Simulation summary

compound, space group, case, method, remark, result
B1 N1, F-43m, "V_N at the (111) ISF, q = +1", r2SCAN, not checked against measurements, "dopant segregation energy at the site closest to the fault plane, taken from the side of the polar fault with the lower dopant energy, negative values meaning segregation is favored 0.226 eV; dopant segregation energy at the most favorable site near the fault, taken from the side of the polar fault with the lower dopant energy, negative values meaning segregation is favored 0.044 eV"
Al(C₂H₅)₂I on Al-terminated θ-CuAl₂(001), -, -, RPBE//rev-vdW-DF2, the same calculation in rev-vdW-DF2 missed its lab check, "adsorption energy E_ads (negative = bound) -0.56 eV; formation energy ΔEf with respect to solid aluminum and gaseous CH₄, HI and H₂ 1.67 eV"
splitting of SiH₃OH* into co-products SiH₃* and OH* on the (0001) face of ruthenium, -, -, rev-vdW-DF2, "this method missed its lab check; it probably has a faster way to split; only an estimate, as no saddle converged; a reactant or product has no intact minimum", transition-state energy referenced to the vapour-phase reactant -1.75 eV
a free-standing (100) film of 8 cation layers cut from tetragonal (P42/nmc) ZrO2, -, "indexed on a 3.6 × 3.6 × 5.2 Å cell, with 4 H2O taken up on each face per 37 Å² cell", r2SCAN+rVV10, not checked against measurements, average Bader charge q of non-cation-bound H₂O at the surface 0.00 e
alpha-AlF₃ (01-12) slab with one surplus AlF₃ formula unit on the surface, -, "ligand transfer F* + Sn(acac)2 → acac* + SnF(acac), which hands acac to the added Al atom (originally bonded to 5 F), lateral cell area of 1.92 nm²", r2SCAN+rVV10, this method missed its lab check on barriers; a barrierless path may exist; a lower path may exist; the product has a lower form, "effective activation energy Ea,eff (largest uphill climb from any state to a later one, desorption included) 1.62 eV"
"monoclinic HfO₂, space group P21/c, doped with manganese (6.25% of cation sites) and containing 3.12% compensating oxygen vacancies", -, "fully relaxed, single Hf₃₀Mn₂O₆₂ SQS", r2SCAN+rVV10, -, CN_eff(Mn) 5.7; mean bond length at Mn sites 2.155 Å; CN_eff(Hf) 6.6; mean bond length at Hf sites 2.119 Å; CN_eff(O) 3.4; mean bond length at O sites 2.122 Å
the gas-phase dissociative electron attachment e⁻ + Si(CF3)F → Si(CF3)⁻ + F, -, -, r2SCAN-D4//ωB97X-D3(BJ), not checked against measurements, 0 K thermochemical limit for the reaction 4.10 eV
splitting of P(CH₃)₂* into co-products PCH₃* and CH₃* on the (111) face of copper, -, -, RPBE//rev-vdW-DF2, not checked against measurements, ΔEr (each adsorbed species calculated separately) 0.75 eV
amorphous InGaZnO₄, -, "O atom (bonded to 2 In and 1 Ga; to 2 In, 1 Ga and 1 Zn without the defect; 2.95 Å from the defect) at an O vacancy (charge 0; the missing O was bonded to 2 Ga and 1 Zn; nearest metals Ga at 1.1 Å, Zn at 2.1 Å, Ga at 2.8 Å, Ga at 3.0 Å and Ga at 3.2 Å)", HSE06 on r2SCAN geometries, such values missed their lab check; a learned potential made the glass, ¹⁷O quadrupole coupling C_Q (eQV_zz/h) 3.67 MHz
Ni1 Si1, Pnma, carbon interstitial (Cᵢ), LAK + defect scattering theory, not checked against measurements, "Δρ0,avg/c in the dilute limit 26.9 μΩ cm per at.%"
the gas-phase dissociative electron attachment e⁻ + TiF3(NH2) → TiF2(NH2)⁻ + F, -, -, r2SCAN-D4//ωB97X-D3(BJ), not checked against measurements; a ground state's spin is unsure, 0 K thermochemical limit for the reaction 5.61 eV
gaseous SiF3(OSiH3)⁻, -, "doublet, anion of: trifluoro(siloxy)silane", ωB97X-D3(BJ), the ion is at best metastable, max. Hirshfeld spin on any one F atom 0.11; Hirshfeld spin population on the siloxo ligand 0.29
gaseous TiF4(NMe3), -, name: tetrafluoro(trimethylamine)titanium, ωB97X-D3(BJ), -, zero-point energy 3.657 eV
the reaction CCC(C)O* → CCO* + C2* on Mo(110), -, -, RPBE//rev-vdW-DF2, not checked against measurements, ΔEr (each adsorbed species calculated separately) -1.02 eV
N on O's site in amorphous In-Zn oxide (In:Zn = 1:3), -, "at an O site originally bonded to Zn at 1.98 Å, Zn at 2.03 Å, Zn at 2.04 Å, In at 2.06 Å", HISS, "a learned potential made the glass; not checked against measurements, and a related check on crystals missed; a single hole may be bound too weakly; one site in one model", (+1/0) level's depth below the conduction band minimum 0.83 eV; (0/-1) level's depth below the conduction band minimum 0.96 eV; (+1/0) level relative to the valence band maximum 1.98 eV; (0/-1) level relative to the valence band maximum 1.85 eV
gaseous CHI, -, name: iodomethylene, CCSD(T)//ωB97X-D3(BJ), not checked against measurements; a ground state's spin is unsure; spin-contaminated, vertical electron affinity (VEA) 1.44 eV; electron affinity E(optimized neutral) − E(optimized anion) 1.71 eV
amorphous Si₃N₄ surface with 4.3 NH₂ nm⁻² and 4.3 NH nm⁻², -, "(cyclopentadienyl)tris(dimethylamido)hafnium adsorbed on a full inhibitor layer of benzotriazole (bound by benzotriazole + NH2* → C6H4N3* + NH3; 3.4 per nm²), less one molecule per cell,, lateral cell area: 1.16 nm²", transition-state theory on rev-vdW-DF2//r2SCAN+rVV10, not checked against measurements; one patch of a glass that a learned potential made; the slab has a lower form; with estimated vibrations, "Ea(molecular desorption, 250 °C) in the Arrhenius rate law 0.70 eV; log10(k_des/s⁻¹) for molecular desorption at 150 °C 10.8; log10(k_des/s⁻¹) for molecular desorption at 250 °C 12.4"
Al8Mo3, C2/m, "off-center Cl on Mo's site, the 4i Mo site, cell with β = 101°", LAK + defect scattering theory, "not checked against measurements; only the initial slope, as a whole at.% may add far less; may not be converged with the cell's size", "Δρ0,avg/c in the dilute limit 16000 μΩ cm per at.%"
amorphous In-Ga oxide (In:Ga = 1:2), -, "O atom (bonded to 2 In and 1 Ga; 3.94 Å from the defect) at interstitial H (charge +1; as a hydroxyl; nearest metals Ga at 2.3 Å, In at 2.5 Å, In at 2.5 Å, Ga at 2.7 Å and Ga at 2.9 Å)", LAK on r2SCAN geometries, such values missed their lab check; a learned potential made the glass, ¹⁷O quadrupole coupling C_Q (eQV_zz/h) 4.07 MHz
rs-Zn₀.₆₇Mg₀.₃₃O doped with 4.17 cat.% Na and compensated by V_O on 2.08% of the O sites, -, "fully relaxed, single Zn₃₀Mg₁₆Na₂O₄₇ SQS", r2SCAN, not checked against measurements, a lattice parameter 4.256 Å
gas-phase dissociative electron attachment e⁻ + ZnMe2 → ZnMe + CH3⁻, -, -, PBE0-D3(BJ)//ωB97X-D3(BJ), not checked against measurements, 0 K thermochemical limit for the reaction 3.12 eV
an adlayer of N(CH3)2 on Al/Co-terminated CoAl(110), -, 0.91 nm² cell, rev-vdW-DF2, "the surface itself rearranges; at best metastable in rev-vdW-DF2; a forced packing, past saturation", work function Φ at 8.8 nm⁻² 3.46 eV; layer-averaged Bader charge of the adsorbates at a surface density of 8.8 nm⁻² -0.81 e
amorphous SiO₂ with 4.1 OH/nm², -, "reaction [C6H4N3]* + MoCl5 → Cl* + [C6H4N3]MoCl4 at a full inhibitor layer of benzotriazole (bound by benzotriazole + OH* → C6H4N3* + H2O; 2.1 per nm²), lateral cell area: 1.45 nm²", HSE06-D3(BJ)//r2SCAN+rVV10, not checked against measurements; one patch of a glass that a learned potential made; the slab has a lower form, "reaction energy including product desorption, relative to the separated reactants 0.69 eV"
organosilicate glass (SiCOH) with two methyl groups to three Si (modelled as Si27C18O45H54), -, "reaction Si-O + HBr → Si-Br + H-O of one molecule with one Si-O bond, mean over 3 typical bonds", r2SCAN+rVV10, "barely checked against measurements; the glass is a bond-switching model; probably about 0.2 eV too low, to judge by coupled cluster on molecules", relative TS energy ΔETS (w.r.t. the gas-phase reactant and guest-free glass) 1.25 eV; activation energy relative to the molecule's lowest-energy state next to the bond 1.61 eV